Relaxed structures from a DFT study of Cr on Si's site at the perfect 60° dislocation in Si (Fd-3m)

They can include metastable forms and reference structures, such as a clean host or a free molecule. Learned potentials proposed many of the starting structures, and made any amorphous part.

The defect in the dipole's cell (CrSi575, charge -2, net moment 2 μB), relaxed in r2SCAN:
576
Lattice="18.2425 -18.9558 -1.0481 21.6862 18.9558 0.6063 0 0 15.3992" pbc="T T T"
Si 23.846 -0.398 -0.206
Si 25.994 0.442 -0.235
Si 17.626 -2.761 -0.065
Si 19.85 -16.202 0.024
Si 22.127 -15.398 0.031
Si 20.053 -6.721 0.05
Si 22.264 -5.923 0.044
Si 15.476 -3.597 0.007
Si 22.109 -3.557 -0.042
Si 24.317 -2.738 -0.03
Si 15.51 -15.432 0.083
Si 15.656 -13.081 0.147
Si 22.291 -13.031 0.077
Si 24.56 -12.264 0.113
Si 17.86 -12.25 0.097
Si 17.9 -9.891 0.112
Si 24.604 -9.87 0.107
Si 20.11 -9.084 0.084
Si 26.85 -6.641 0.112
Si 15.642 -5.949 0.089
Si 29.106 -3.291 0.116
Si 11.291 -3.181 0.146
Si 13.546 -9.148 0.184
Si 26.857 -9.067 0.161
Si 13.5 -6.831 0.151
Si 29.101 -5.746 0.17
Si 31.55 -2.609 0.323
Si 10.885 -0.932 0.332
Si 11.345 -9.874 0.354
Si 32.267 -0.3 0.439
Si 9.123 -6.144 0.487
Si 38.833 -0.431 0.54
Si 34.546 0.401 0.543
Si 6.908 -6.788 0.608
Si 9.134 -3.857 0.591
Si 34.977 2.739 0.744
Si 4.976 -2.75 0.763
Si 30.819 3.856 0.931
Si 33.036 6.779 0.897
Si 5.425 -0.413 0.976
Si 7.7 0.312 1.041
Si 1.166 0.413 0.992
Si 30.821 6.138 1.021
Si 29.087 0.895 1.116
Si 8.403 2.62 1.136
Si 28.601 9.86 1.145
Si 28.664 3.145 1.312
Si 10.843 3.292 1.34
Si 10.847 5.747 1.293
Si 26.444 6.818 1.321
Si 13.09 9.066 1.304
Si 26.398 9.136 1.302
Si 15.379 12.276 1.346
Si 24.292 13.07 1.349
Si 17.679 5.913 1.424
Si 24.302 5.935 1.387
Si 13.097 6.639 1.353
Si 19.891 6.711 1.424
Si 19.834 9.074 1.395
Si 15.341 9.877 1.36
Si 22.046 9.878 1.373
Si 22.086 12.238 1.395
Si 17.653 13.032 1.407
Si 17.812 15.402 1.448
Si 24.44 15.421 1.421
Si 15.624 2.725 1.489
Si 22.313 2.749 1.528
Si 17.833 3.547 1.505
Si 24.464 3.581 1.458
Si 20.103 16.19 1.478
Si 13.972 -0.459 1.671
Si 20.539 -0.413 1.709
Si 27.205 -0.289 1.719
Si 16.11 0.387 1.654
Si 22.716 0.405 1.704
Si 18.755 -3.569 1.876
Si 25.548 -3.494 1.928
Si 14.372 -2.809 1.926
Si 20.939 -2.761 1.859
Si 16.546 -16.243 1.986
Si 18.779 -15.401 1.959
Si 18.947 -13.041 2.011
Si 21.182 -12.236 2.002
Si 21.229 -9.869 2.008
Si 16.802 -9.1 2.042
Si 23.465 -9.077 2.021
Si 16.739 -6.746 2.014
Si 23.425 -6.697 1.98
Si 18.923 -5.929 1.966
Si 25.659 -5.879 2.013
Si 27.789 -2.606 1.975
Si 14.589 -12.265 2.079
Si 14.618 -9.928 2.103
Si 27.981 -9.918 2.105
Si 30.232 -6.615 2.12
Si 12.433 -6.189 2.129
Si 12.358 -3.907 2.051
Si 32.519 -5.876 2.229
Si 10.238 -9.16 2.317
Si 32.638 -3.49 2.256
Si 34.983 -2.76 2.347
Si 31.197 0.713 2.256
Si 10.226 -6.861 2.374
Si 35.523 -0.433 2.464
Si 37.789 0.376 2.473
Si 5.862 -5.973 2.563
Si 8.114 -2.951 2.553
Si 5.927 -3.642 2.657
Si 33.974 3.611 2.685
Si 10.839 -0.899 2.778
Si 31.769 2.933 2.792
Si 34.068 5.942 2.789
Si 2.197 -0.401 2.918
Si 4.477 0.408 2.949
Si 8.56 -0.668 2.961
Si 4.968 2.743 3.004
Si 29.725 6.83 2.993
Si 29.699 9.131 3.049
Si 7.307 3.469 3.064
Si 7.431 5.86 3.094
Si 27.553 6.054 3.226
Si 9.715 6.604 3.194
Si 11.966 9.907 3.211
Si 25.309 9.938 3.222
Si 12.151 2.624 3.32
Si 27.646 3.73 3.325
Si 14.288 5.877 3.299
Si 16.522 6.694 3.335
Si 23.196 6.728 3.312
Si 16.479 9.075 3.295
Si 23.136 9.083 3.292
Si 18.717 9.863 3.32
Si 18.761 12.231 3.33
Si 25.336 12.264 3.26
Si 21.002 13.028 3.332
Si 25.562 2.797 3.4
Si 14.398 3.494 3.378
Si 21.179 3.56 3.436
Si 21.01 5.919 3.356
Si 21.174 15.387 3.393
Si 23.415 16.221 3.377
Si 12.687 0.304 3.5
Si 18.996 2.749 3.452
Si 17.219 -0.425 3.62
Si 19.381 0.4 3.606
Si 26.076 0.481 3.63
Si 23.913 -0.393 3.651
Si 22.108 -3.555 3.805
Si 17.632 -2.768 3.791
Si 24.322 -2.74 3.82
Si 19.84 -16.201 3.873
Si 15.483 -15.439 3.916
Si 22.117 -15.392 3.879
Si 22.286 -13.028 3.925
Si 17.853 -12.256 3.943
Si 20.107 -9.087 3.931
Si 20.052 -6.722 3.895
Si 15.64 -5.959 3.944
Si 22.264 -5.922 3.891
Si 15.485 -3.604 3.851
Si 11.214 -3 3.861
Si 15.644 -13.085 3.983
Si 24.555 -12.262 3.96
Si 17.895 -9.895 3.959
Si 24.601 -9.871 3.954
Si 26.854 -9.072 4.01
Si 26.843 -6.648 3.961
Si 29.092 -5.761 4.017
Si 29.083 -3.312 3.957
Si 13.549 -9.186 4.062
Si 13.512 -6.875 4.055
Si 11.343 -9.908 4.207
Si 31.508 -2.646 4.166
Si 32.073 -0.314 4.182
Si 9.132 -6.097 4.328
Si 34.416 0.402 4.346
Si 9.127 -3.797 4.418
Si 38.806 -0.438 4.391
Si 6.922 -6.773 4.461
Si 4.999 -2.748 4.628
Si 34.939 2.728 4.576
Si 1.13 0.419 4.832
Si 30.822 3.782 4.802
Si 33.027 6.74 4.751
Si 5.531 -0.424 4.87
Si 30.815 6.077 4.878
Si 7.874 0.29 4.98
Si 8.438 2.626 4.997
Si 28.61 9.868 5.01
Si 10.853 5.749 5.147
Si 26.431 6.862 5.119
Si 26.394 9.171 5.125
Si 10.859 3.298 5.199
Si 24.303 5.943 5.233
Si 13.101 6.637 5.205
Si 13.09 9.062 5.157
Si 19.832 9.075 5.249
Si 15.345 9.858 5.215
Si 22.046 9.877 5.226
Si 15.389 12.248 5.21
Si 22.086 12.238 5.25
Si 24.297 13.063 5.214
Si 15.614 2.724 5.337
Si 28.709 3.022 5.277
Si 24.458 3.588 5.317
Si 17.675 5.91 5.276
Si 19.889 6.709 5.279
Si 17.658 13.015 5.262
Si 17.823 15.379 5.315
Si 24.455 15.418 5.288
Si 20.102 16.182 5.33
Si 22.307 2.755 5.373
Si 17.829 3.541 5.357
Si 13.841 -0.505 5.495
Si 20.541 -0.415 5.539
Si 16.009 0.375 5.492
Si 22.7 0.409 5.521
Si 27.205 -0.337 5.613
Si 18.758 -3.575 5.728
Si 20.939 -2.763 5.709
Si 16.516 -16.243 5.83
Si 18.76 -15.407 5.805
Si 23.417 -6.706 5.831
Si 18.929 -5.934 5.817
Si 12.287 -3.743 5.814
Si 25.535 -3.51 5.78
Si 14.374 -2.815 5.764
Si 27.781 -2.645 5.831
Si 18.936 -13.047 5.86
Si 14.6 -12.289 5.934
Si 21.175 -12.242 5.852
Si 21.223 -9.875 5.858
Si 16.803 -9.103 5.892
Si 23.46 -9.085 5.871
Si 16.746 -6.748 5.865
Si 12.384 -6.07 5.945
Si 25.65 -5.892 5.866
Si 14.631 -9.961 5.963
Si 27.98 -9.916 5.955
Si 30.228 -6.615 5.972
Si 32.516 -5.88 6.075
Si 32.632 -3.495 6.102
Si 10.243 -9.153 6.156
Si 10.217 -6.848 6.213
Si 34.971 -2.76 6.194
Si 31.35 0.632 6.177
Si 29.055 0.894 6.244
Si 35.439 -0.422 6.289
Si 37.737 0.379 6.308
Si 5.876 -5.962 6.416
Si 8.175 -2.95 6.427
Si 5.97 -3.629 6.519
Si 34.001 3.602 6.548
Si 34.078 5.932 6.643
Si 2.165 -0.395 6.742
Si 31.814 2.895 6.666
Si 4.43 0.422 6.755
Si 4.965 2.748 6.842
Si 8.763 -0.725 6.92
Si 7.306 3.484 6.903
Si 7.429 5.869 6.938
Si 29.74 6.786 6.862
Si 29.717 9.101 6.903
Si 27.506 6.185 7.048
Si 9.714 6.608 7.043
Si 27.579 3.909 7.108
Si 23.141 9.083 7.144
Si 11.965 9.908 7.062
Si 25.327 9.908 7.088
Si 25.354 12.246 7.118
Si 12.154 2.592 7.179
Si 25.572 2.79 7.24
Si 14.395 3.482 7.232
Si 14.285 5.868 7.152
Si 21.019 5.915 7.208
Si 16.518 6.687 7.189
Si 23.205 6.729 7.165
Si 16.477 9.068 7.153
Si 18.713 9.861 7.175
Si 18.757 12.229 7.191
Si 20.996 13.026 7.184
Si 21.162 15.386 7.247
Si 23.397 16.226 7.22
Si 19 2.747 7.303
Si 21.186 3.554 7.291
Si 17.22 -0.421 7.44
Si 12.749 0.276 7.425
Si 19.397 0.399 7.443
Si 23.794 -0.408 7.486
Si 25.927 0.427 7.45
Si 17.624 -2.765 7.635
Si 19.839 -16.204 7.716
Si 22.119 -15.4 7.726
Si 20.048 -6.727 7.748
Si 22.258 -5.929 7.743
Si 15.474 -3.602 7.706
Si 22.101 -3.563 7.655
Si 24.307 -2.742 7.669
Si 15.484 -15.447 7.784
Si 15.643 -13.094 7.846
Si 22.286 -13.034 7.774
Si 17.849 -12.258 7.796
Si 24.556 -12.268 7.811
Si 17.893 -9.899 7.811
Si 24.6 -9.875 7.805
Si 20.104 -9.09 7.783
Si 13.497 -6.843 7.85
Si 26.843 -6.65 7.812
Si 15.639 -5.957 7.788
Si 29.087 -3.31 7.816
Si 11.292 -3.182 7.846
Si 13.54 -9.164 7.883
Si 26.853 -9.074 7.861
Si 29.092 -5.761 7.872
Si 31.527 -2.668 8.024
Si 10.887 -0.933 8.032
Si 11.34 -9.898 8.051
Si 32.173 -0.36 8.106
Si 9.123 -6.144 8.188
Si 38.784 -0.425 8.234
Si 6.91 -6.792 8.309
Si 9.135 -3.857 8.292
Si 34.458 0.388 8.262
Si 34.942 2.719 8.449
Si 4.974 -2.745 8.46
Si 28.899 0.946 8.625
Si 33.034 6.749 8.595
Si 5.428 -0.41 8.673
Si 7.702 0.313 8.739
Si 1.136 0.414 8.684
Si 30.867 3.682 8.716
Si 30.851 6.008 8.746
Si 8.405 2.62 8.835
Si 28.603 9.854 8.849
Si 28.643 3.185 9.013
Si 10.844 3.291 9.039
Si 10.847 5.745 8.992
Si 26.449 6.811 9.037
Si 13.088 9.062 9.007
Si 26.4 9.13 9.009
Si 17.679 5.912 9.127
Si 24.304 5.932 9.089
Si 13.097 6.636 9.053
Si 19.891 6.71 9.126
Si 19.833 9.073 9.098
Si 15.341 9.867 9.068
Si 22.045 9.877 9.075
Si 22.086 12.237 9.097
Si 15.38 12.263 9.069
Si 17.65 13.033 9.117
Si 24.292 13.068 9.051
Si 24.441 15.42 9.121
Si 15.625 2.724 9.19
Si 22.318 2.747 9.231
Si 17.833 3.546 9.207
Si 24.471 3.579 9.164
Si 17.803 15.405 9.184
Si 20.093 16.191 9.184
Si 13.974 -0.46 9.372
Si 20.541 -0.413 9.417
Si 27.137 -0.312 9.393
Si 16.113 0.386 9.357
Si 22.719 0.403 9.419
Si 18.755 -3.571 9.576
Si 25.542 -3.499 9.624
Si 14.372 -2.812 9.626
Si 20.939 -2.762 9.56
Si 16.539 -16.241 9.685
Si 18.773 -15.402 9.652
Si 18.944 -13.041 9.708
Si 21.18 -12.238 9.699
Si 21.227 -9.871 9.706
Si 16.796 -9.107 9.741
Si 23.463 -9.08 9.72
Si 16.737 -6.752 9.713
Si 23.421 -6.701 9.679
Si 18.921 -5.932 9.666
Si 25.653 -5.885 9.713
Si 12.359 -3.911 9.749
Si 27.779 -2.615 9.679
Si 14.577 -12.285 9.781
Si 14.611 -9.943 9.803
Si 27.978 -9.92 9.805
Si 30.225 -6.616 9.827
Si 12.433 -6.194 9.827
Si 30.829 0.521 9.813
Si 32.508 -5.858 9.937
Si 10.24 -9.17 10.012
Si 32.591 -3.465 10.006
Si 10.227 -6.868 10.071
Si 34.947 -2.732 10.068
Si 35.446 -0.394 10.219
Si 37.742 0.381 10.174
Si 5.86 -5.966 10.256
Si 8.114 -2.95 10.252
Si 5.926 -3.636 10.352
Si 33.944 3.564 10.405
Si 10.841 -0.9 10.477
Si 34.053 5.905 10.489
Si 2.188 -0.398 10.604
Si 4.472 0.409 10.641
Si 31.796 2.659 10.621
Si 8.562 -0.667 10.66
Si 4.964 2.743 10.699
Si 29.741 6.797 10.683
Si 29.706 9.106 10.74
Si 7.305 3.468 10.761
Si 7.429 5.858 10.793
Si 27.569 6.028 10.937
Si 9.714 6.602 10.893
Si 11.964 9.908 10.912
Si 25.31 9.934 10.926
Si 12.151 2.624 11.019
Si 14.288 5.877 11
Si 16.521 6.694 11.038
Si 23.197 6.725 11.013
Si 16.478 9.075 11.004
Si 23.137 9.08 10.992
Si 18.716 9.863 11.022
Si 18.761 12.232 11.036
Si 25.337 12.261 10.961
Si 21.001 13.03 11.032
Si 25.572 2.792 11.106
Si 14.397 3.494 11.078
Si 21.182 3.557 11.137
Si 27.669 3.699 11.067
Si 21.012 5.916 11.057
Si 21.173 15.39 11.094
Si 23.415 16.223 11.074
Si 12.687 0.303 11.199
Si 18.998 2.747 11.153
Si 17.222 -0.425 11.325
Si 19.386 0.399 11.313
Si 23.943 -0.388 11.365
Si 26.116 0.486 11.357
Si 22.114 -3.55 11.505
Si 17.633 -2.769 11.491
Si 24.329 -2.737 11.523
Si 19.839 -16.2 11.567
Si 15.537 -15.384 11.624
Si 22.116 -15.394 11.576
Si 22.284 -13.03 11.623
Si 17.873 -12.233 11.643
Si 20.115 -9.077 11.631
Si 20.057 -6.714 11.595
Si 15.64 -5.96 11.643
Si 22.269 -5.917 11.591
Si 15.486 -3.605 11.551
Si 11.214 -3.001 11.559
Si 15.67 -13.047 11.687
Si 24.553 -12.265 11.658
Si 17.906 -9.879 11.659
Si 24.597 -9.876 11.654
Si 26.848 -9.078 11.71
Si 26.836 -6.658 11.66
Si 29.073 -5.764 11.716
Si 29.081 -3.328 11.652
Cr 32.128 -0.075 11.663
Si 13.548 -9.189 11.761
Si 13.512 -6.878 11.753
Si 31.41 -2.482 11.831
Si 11.342 -9.915 11.904
Si 9.133 -6.098 12.023
Si 6.92 -6.765 12.148
Si 9.127 -3.798 12.115
Si 38.806 -0.431 12.076
Si 34.447 0.544 12.164
Si 5 -2.747 12.326
Si 35.022 2.808 12.299
Si 33.028 6.732 12.449
Si 1.131 0.42 12.521
Si 30.84 3.745 12.511
Si 5.529 -0.422 12.563
Si 30.821 6.049 12.57
Si 7.872 0.291 12.677
Si 8.436 2.627 12.695
Si 28.607 9.878 12.686
Si 10.852 5.751 12.847
Si 26.44 6.847 12.824
Si 26.399 9.16 12.825
Si 10.858 3.299 12.898
Si 24.307 5.939 12.932
Si 13.1 6.641 12.905
Si 13.089 9.066 12.858
Si 19.833 9.073 12.948
Si 15.34 9.873 12.919
Si 22.046 9.878 12.924
Si 22.088 12.239 12.947
Si 15.38 12.268 12.916
Si 24.298 13.066 12.911
Si 15.613 2.724 13.036
Si 28.749 2.95 13.018
Si 24.46 3.584 13.018
Si 17.675 5.909 12.977
Si 19.888 6.708 12.977
Si 17.653 13.027 12.962
Si 17.815 15.394 13.015
Si 24.456 15.421 12.984
Si 20.099 16.188 13.027
Si 22.311 2.753 13.074
Si 17.829 3.541 13.056
Si 13.84 -0.504 13.195
Si 20.558 -0.413 13.246
Si 16.007 0.375 13.191
Si 22.724 0.409 13.232
Si 27.311 -0.309 13.347
Si 18.763 -3.57 13.429
Si 20.946 -2.76 13.41
Si 16.545 -16.232 13.532
Si 18.78 -15.402 13.51
Si 23.422 -6.701 13.532
Si 18.934 -5.927 13.517
Si 12.287 -3.741 13.513
Si 25.548 -3.502 13.482
Si 14.374 -2.814 13.463
Si 27.794 -2.64 13.528
Si 18.946 -13.041 13.561
Si 14.614 -12.268 13.638
Si 21.182 -12.238 13.553
Si 21.227 -9.87 13.558
Si 16.811 -9.092 13.593
Si 23.464 -9.081 13.571
Si 16.751 -6.739 13.565
Si 12.385 -6.067 13.643
Si 25.655 -5.886 13.565
Si 14.639 -9.945 13.665
Si 27.982 -9.911 13.654
Si 30.231 -6.598 13.666
Si 32.596 -3.402 13.743
Si 32.508 -5.815 13.766
Si 10.243 -9.15 13.851
Si 10.218 -6.846 13.91
Si 34.963 -2.719 13.878
Si 31.539 0.663 13.868
Si 35.534 -0.395 13.985
Si 37.801 0.384 14.022
Si 5.877 -5.961 14.111
Si 8.175 -2.951 14.125
Si 29.212 0.845 14.06
Si 5.969 -3.628 14.216
Si 34.027 3.647 14.258
Si 2.167 -0.394 14.434
Si 31.845 2.937 14.398
Si 34.091 5.965 14.353
Si 4.433 0.42 14.452
Si 4.964 2.748 14.542
Si 29.724 6.832 14.52
Si 8.76 -0.725 14.619
Si 7.306 3.484 14.603
Si 7.429 5.87 14.638
Si 29.706 9.135 14.581
Si 27.517 6.158 14.75
Si 9.715 6.612 14.743
Si 27.595 3.872 14.812
Si 16.477 9.071 14.849
Si 23.142 9.084 14.841
Si 11.967 9.92 14.761
Si 25.327 9.911 14.781
Si 25.354 12.249 14.814
Si 12.152 2.593 14.878
Si 25.575 2.79 14.942
Si 14.393 3.484 14.931
Si 14.284 5.87 14.851
Si 21.019 5.916 14.905
Si 16.517 6.69 14.888
Si 23.205 6.73 14.861
Si 18.714 9.861 14.871
Si 18.759 12.229 14.882
Si 20.998 13.027 14.881
Si 21.167 15.387 14.94
Si 23.401 16.228 14.917
Si 18.999 2.748 15.001
Si 21.184 3.555 14.987
Si 17.22 -0.419 15.137
Si 12.746 0.276 15.124
Si 19.396 0.399 15.139
